DFT results

As2BaLi4 (R-3m, No. 166) by DFT (r2SCAN) -> net moment 0.00 μB per atom
hexagonal perovskite rubidium magnesium hydride (P6_3/mmc, No. 194) by hybrid DFT (HSE06) -> calculated band gap 3.69 eV
(SeCl3)(SO3Cl) (P21) by r²SCAN+D4 -> volume 22.2 Å³ per atom
NaLiF2 (I41/amd) by DFT (r2SCAN) -> net moment 0.00 μB per atom
Cl10Cs3NW2 (I4/mmm, No. 139) by r²SCAN+U+rVV10 (remark: the magnetic order is undecided) -> largest atomic moment 0.52 μB, magnetisation 0.00 T, lead of parallel spins over the best other order 0.0 meV per magnetic atom
BrClSn (Pmc2_1, No. 26) by r²SCAN+rVV10 -> volume 28.6 Å³ per atom
AgBaFS (P4/nmm, No. 129) by DFT (r2SCAN) -> electronic permittivity by r2SCAN 4.70
Ag3Ba2La2O8 (I4/mmm, No. 139) by DFT (r2SCAN) -> density 6.94 g/cm³, energy above competing phases 5 meV/atom, cohesive energy 5.02 eV/atom, states at Fermi level 0.12 per eV per atom
K4MnAsCl3 (P4/nmm) by DFT (PBE) -> density 2.41 g/cm³, cohesive energy 2.99 eV/atom
AlBiMg2O6 (R3, No. 146) by DFT (PBEsol) -> mean linear thermal expansion at 300 K in the full quasi-harmonic approximation by PBEsol 8.5 10⁻⁶/K, share of the other modes' expansion at 300 K that stiffening modes cancel, by PBEsol 0.0 %
LiVMoO6 (Cc) by DFT (PBE) -> density 1.14 g/cm³, cohesive energy 5.70 eV/atom
Cr4F11 (C2/c) by DFT (r2SCAN) -> energy of formation -2.99 eV per atom
BClO3Si (P-3, No. 147) by r²SCAN+rVV10 -> density 1.99 g/cm³, energy above competing phases 52 meV/atom, cohesive energy 5.98 eV/atom
nickel(II) chromate (NiCrO4) (Cmcm, No. 63) by r²SCAN+U -> density 4.18 g/cm³, energy above competing phases -114 meV/atom
stannum indium sulfide (In4SnS8) (R3m, No. 160) by hybrid DFT (HSE06) -> energy of formation -0.60 eV per atom
KNaMn2O4 (C2/m) by r²SCAN+rVV10 -> energy of formation -2.05 eV per atom
vanadium difluoride (VF2) (P312, No. 149) by r²SCAN+rVV10 -> density 3.94 g/cm³, energy above competing phases 158 meV/atom, cohesive energy 5.13 eV/atom [observed: VF2 (tetragonal, P42/mnm): density = 3960 kg/m³]
As2Ca2Mn (P4_2/mcm, No. 132) by DFT (r2SCAN) -> largest atomic moment 3.84 μB, magnetisation 0.00 T, lead of parallel spins over the best other order -283.7 meV per magnetic atom
In2NaRbTe4 (Pc, No. 7) by DFT (r2SCAN) -> energy of formation -0.81 eV per atom
lithium aluminum disulfide (LiAlS2) (R-3m, No. 166) by r²SCANh -> calculated least direct gap 4.24 eV, density 2.57 g/cm³, energy above competing phases 72 meV/atom
PtSc2Tc (Fm-3m, No. 225) by DFT (r2SCAN) -> density 9.39 g/cm³, energy above competing phases 50 meV/atom, cohesive energy 5.79 eV/atom, states at Fermi level 0.55 per eV per atom
NbGa4 (Cmcm) by DFT (PBE) -> net moment 0.00 μB per atom
thallium monosulfide (TlS) (Pnma, No. 62) by r²SCAN+rVV10 -> density 6.84 g/cm³, cohesive energy 2.99 eV/atom [observed: TlS (tetragonal, I4/mcm): density = 7.62 g/cm³]
B3C2Nb4 (Cmcm, No. 63) by DFT (r2SCAN) -> density 7.42 g/cm³, energy above competing phases -21 meV/atom, cohesive energy 7.38 eV/atom, states at Fermi level 0.182 per eV per atom
Lu2O5W (C2/m, No. 12) by DFT (r2SCAN) -> bulk modulus 186 GPa
caesium silver indium chloride double perovskite (Fm-3m, No. 225) by DFT (PBE) -> density 3.84 g/cm³, energy above competing phases -4 meV/atom, cohesive energy 2.91 eV/atom
GeSrZn (P6_3/mmc, No. 194) by DFT (r2SCAN) -> energy of formation -0.63 eV per atom
RbSrCl3 (I4mm) by r²SCAN+rVV10 -> density 3.33 g/cm³, cohesive energy 3.82 eV/atom
Al2KLiS4 (P2_1, No. 4) by r²SCAN+rVV10 -> energy of formation -1.42 eV per atom
zirconium nitride iodide (ZrNI) (P-3m1, No. 164) by r²SCAN+rVV10 -> density 5.84 g/cm³, energy above competing phases 24 meV/atom, cohesive energy 5.72 eV/atom [observed: ZrNI (FeOCl type, Pmmn): density = 5.31 g/cm³ (X-ray density, X-ray powder diffraction)]
Hg3I2Te2 (I2_13, No. 199) by r²SCAN+D4 -> energy of formation -0.30 eV per atom
Au2CaKSb2 (P-3m1, No. 164) by r²SCAN+rVV10 -> volume 28.4 Å³ per atom